When BF3 on clean α-Al2O3(0001) (coverage 0.73 × 10¹⁴ cm⁻², molecular state) is calculated with r2SCAN+rVV10 (remark: partly dissociated, with a bond stretched by over 18%), the shortest adsorbate–surface F–Al distance is 1.76 Å, the shortest adsorbate–surface B–O distance is 1.49 Å and the maximum change in B–F bond length upon adsorption is 0.322 Å.